Simulation summary

Crystal  Symmetry  Case  Functional  Remark  Result
zirconium ruthenium carbide (ZrRu3C)  Pm-3m, #221  -  HSE  -  electronic density of states near the Fermi level (within about 0.4 eV) 0.217 states/eV per atom
chromium tungsten nitride (CrWN2)  Cm, #8  Mn_Cr, site fraction 1/8  GGA-PBEsol  -  electronic density of states near the Fermi level (within about 0.4 eV) 0.446 states/eV per atom; spin polarisation in the vicinity of the Fermi level -5.21 %; total spin moment m_s of the cell 0.672 μB; largest local magnetic moment (spin contribution) 3.121 μB
AlB2-type TiB2  P6/mmm  As substituting for Ti, 1 in 8  rMS-RPBEl  -  electronic density of states near the Fermi level (within about 0.4 eV) 0.156 states/eV per atom
zirconium cobalt silicide (ZrCoSi)  Pnma, #62  Ge_Si, 12.5% Ge doping  r²SCAN  -  electronic density of states near the Fermi level (within about 0.4 eV) 0.656 states/eV per atom
intermetallic Ta13Mo3  Amm2, #38  neutral He_i, supercell of 32 atoms  r²SCAN  -  electronic density of states near the Fermi level (within about 0.4 eV) 0.975 states/eV per atom
Hf4AuGeN2  P-6m2, #187  neutral V_Au, supercell of 32 atoms  r2SCAN+SOC  -  electronic density of states near the Fermi level (within about 0.4 eV) 0.396 states/eV per atom
copper rhodium oxide (CuRh2O4)  Fd-3m, #227  neutral V_Cu, supercell of 28 atoms  r2SCAN+D3(BJ)  -  electronic density of states near the Fermi level (within about 0.4 eV) 0.675 states/eV per atom; spin polarisation in the vicinity of the Fermi level -48.06 %; total spin moment m_s of the cell 4.932 μB; largest local magnetic moment (spin contribution) 0.424 μB
titanium niobium vanadium boride (TiNb2V2B6)  Cmmm, #65  Zr_Nb, site fraction 1/8  r2SCAN+SOC  -  electronic density of states near the Fermi level (within about 0.4 eV) 0.236 states/eV per atom
iridium germanide (IrGe2)  C2/m, #12  neutral V_Ge (4-fold site), supercell of 36 atoms  GGA-PBEsol  -  electronic density of states near the Fermi level (within about 0.4 eV) 0.415 states/eV per atom
tantalum tungsten carbide (Ta6WC7)  C2/m, #12  neutral V_C (site 3 of 4), supercell of 56 atoms  HSE03  -  electronic density of states near the Fermi level (within about 0.4 eV) 0.300 states/eV per atom
zirconium cobalt germanide (Zr4Co7Ge6)  Im-3m, #229  -  HSE  -  electronic density of states near the Fermi level (within about 0.4 eV) 0.447 states/eV per atom
Pt2Ni12Si7  P-6  -  HSE  -  electronic density of states near the Fermi level (within about 0.4 eV) 0.275 states/eV per atom
Sn3Ge6Si  Cm  -  LDA  -  electronic density of states near the Fermi level (within about 0.4 eV) 0.055 states/eV per atom
yttrium nickel germanide (YNiGe)  Pnma, #62  neutral V_Ge, supercell of 24 atoms  GGA-PBEsol  -  electronic density of states near the Fermi level (within about 0.4 eV) 0.593 states/eV per atom
silver manganese titanium sulfide (AgMnTiS4)  Imma, #74  -  AM05  -  electronic density of states near the Fermi level (within about 0.4 eV) 0.500 states/eV per atom; largest local magnetic moment (spin contribution) 3.054 μB
intermetallic Mg2PtPd  Cmmm, #65  Au_Pt, site fraction 1/8  r²SCAN  -  electronic density of states near the Fermi level (within about 0.4 eV) 0.254 states/eV per atom
Zr4InC2S  P-6m2, #187  neutral V_C, supercell of 32 atoms  MS0  -  electronic density of states near the Fermi level (within about 0.4 eV) 0.359 states/eV per atom
zirconium nickel antimonide (Zr5NiSb3)  P6_3/mcm, #193  -  GGA-PBEsol  -  electronic density of states near the Fermi level (within about 0.4 eV) 0.664 states/eV per atom
intermetallic CrGaAl2  I4/mmm, #139  Ti_Cr, site fraction 1/8  GGA-PBEsol  -  electronic density of states near the Fermi level (within about 0.4 eV) 0.424 states/eV per atom; spin polarisation in the vicinity of the Fermi level 1.94 %; largest local magnetic moment (spin contribution) 1.689 μB
strontium gold zinc silicide (Sr2Au4ZnSi3)  C222, #21  -  vdW-DF  -  electronic density of states near the Fermi level (within about 0.4 eV) 0.389 states/eV per atom
WC-type RuB  -  Li_Ru, site fraction 1/18  GGA-PBEsol  -  electronic density of states near the Fermi level (within about 0.4 eV) 0.314 states/eV per atom
plutonium oxide (PuO2)  Fm-3m, #225  Cl_O, site fraction 1/16  r²SCAN  doubtful  electronic density of states near the Fermi level (within about 0.4 eV) 0.643 states/eV per atom; spin polarisation in the vicinity of the Fermi level 100 %
Sc2MoSi2  P4/mbm  -  r²SCAN  -  electronic density of states near the Fermi level (within about 0.4 eV) 0.567 states/eV per atom
yttrium ruthenium gallium boride (YRu2Ga2B)  P4/mmm, #123  Ir_Ru, site fraction 1/8  GGA-PBEsol  -  electronic density of states near the Fermi level (within about 0.4 eV) 0.357 states/eV per atom